Compound	Space group	Method	Result
(NH4)2Ni(SO4)2·6H2O	P21/c	r2SCAN+U+rVV10	hole mass (at 19° from [10−1]) 6.7 m_e; hole mass (at 3° from [101]) 13 m_e
AlLaLi<sub>2</sub>O<sub>4</sub>	I-42m, no. 121	r2SCAN	hole mass (in the ab plane) 2.5 m_e; hole mass (along c) 2.1 m_e
TiLi<sub>2</sub>Na<sub>2</sub>S<sub>4</sub>	I-42m, no. 121	r2SCAN	hole mass (in the ab plane) 2.4 m_e; hole mass (along c) 12 m_e
NaAc2InTe4	P2/m	r2SCAN+rVV10	hole mass (at 12° from the normal to the ab plane) 0.25 m_e; hole mass (along b) 0.26 m_e; hole mass (at 12° from a) 0.42 m_e